compound  space group  functional  result
TaMoRh6  P-6m2  SevenNet-0 (machine-learned potential)  atomic volume 14.7 Å³/atom
rhombohedral AgCd  R-3m, no. 166  LDA (VWN)  density of states N(E) averaged over approximately EF ± 0.2 eV 0.286 states/eV per atom; isotropically averaged Drude plasma energy 8.781 eV; ab-plane unscreened plasma frequency 8.733 eV; intraband plasma frequency ωp (E ∥ c) 8.877 eV; ρ0λ averaged over transport directions 9.164 10⁻¹⁶ Ω m²; basal-plane ρλ 9.103 10⁻¹⁶ Ω m²